r²SCAN gives In(NO₂)₃ (R3̄, no. 148) a volume of 14.1 Å³ per atom.

r²SCAN predicts that In4Pa2O11 (P2) has a volume of 13.1 Å³ per atom.

r²SCAN+U+rVV10 gives FeNbO₂F₄ (Pc, no. 7) a volume of 13.2 Å³ per atom.

r²SCAN+rVV10 predicts that ordered AlAs₀.₈P₀.₂ (I4̄, no. 82) has a volume of 22.2 Å³ per atom.

r²SCAN+rVV10 predicts that YSe₂F (P2₁/m, no. 11) has a volume of 22.7 Å³ per atom.

r²SCAN gives Ba2CrRuO6 (P63mc) a volume of 13.3 Å³ per atom.

r²SCAN gives Mg₃RuO₅ (Cmcm, no. 63) a volume of 10.0 Å³ per atom.

r²SCAN predicts that Ba₃B₂ (P6₃/mcm, no. 193) has a volume of 42.8 Å³ per atom.

r²SCAN+U predicts that NiFe2O4 (P4122) has a volume of 10.4 Å³ per atom.

r²SCAN gives Ag₂Ir₂O₅ (Cmc2₁, no. 36) a volume of 12.0 Å³ per atom.

r²SCAN+U gives Ni₂MnGeO₆ (P1̄, no. 2) a volume of 10.3 Å³ per atom.

r²SCAN+rVV10 predicts that NiBSb₂ (C2/m, no. 12) (without spin polarization) has a volume of 18.1 Å³ per atom.

r²SCAN gives MnPd₅ (P6/mmm, no. 191) a volume of 16.9 Å³ per atom.

r²SCAN+U gives Ni₃TiO₅ (C2/m, no. 12) a volume of 10.1 Å³ per atom.

r²SCAN+U gives Mn₃Si₂O₁₀ (Pnnm, no. 58) a volume of 8.6 Å³ per atom.

r²SCAN+rVV10 predicts that ordered Ga₀.₅Al₁.₅Te₃ (Pnma, no. 62) (without spin polarization) has a volume of 31.3 Å³ per atom.

r²SCAN gives SrMoSiO₆ (Pc, no. 7) a volume of 15.0 Å³ per atom.

HSE06 gives TcAs₄ (P1̄, no. 2) a volume of 19.1 Å³ per atom.

r²SCAN gives EuNb₂V₂ (I4/mmm, no. 139) a volume of 18.9 Å³ per atom.

r²SCAN+U+rVV10 gives NdNi₂SbO₆ (P6₃/m, no. 176) a volume of 11.8 Å³ per atom.

r²SCAN+rVV10 predicts that Sc₃MgPtP₅ (Cmcm, no. 63) has a volume of 18.4 Å³ per atom.

r²SCAN+rVV10 gives Mg₅CrAs₄ (P2₁/m, no. 11) a volume of 20.6 Å³ per atom.

r²SCAN predicts that MnZrGeN3 (C2) has a volume of 12.2 Å³ per atom.

r²SCAN gives Ba₂Ge₂Bi (P2₁/m, no. 11) a volume of 34.7 Å³ per atom.

r²SCAN predicts that Ca4HfAs4 (Cmc21) has a volume of 26.6 Å³ per atom.

r²SCAN predicts that Ba3Mo2As4 (C2/m) has a volume of 30.2 Å³ per atom.

r²SCAN gives ZrNbSi₂ (P6̄m2, no. 187) a volume of 18.1 Å³ per atom.

r²SCAN predicts that fergusonite LuNbO4 (C2/c) has a volume of 11.9 Å³ per atom.

r²SCAN gives BaMgTiTe₄ (I4̄, no. 82) a volume of 37.8 Å³ per atom.

r²SCAN+rVV10 predicts that Y₄TiSb₅ (I4/m, no. 87) has a volume of 28.1 Å³ per atom.

r²SCAN predicts that CuCoF8 (C2/c) has a volume of 11.8 Å³ per atom.

r²SCAN predicts that SrCoF₆ (R3̄, no. 148) has a volume of 11.9 Å³ per atom.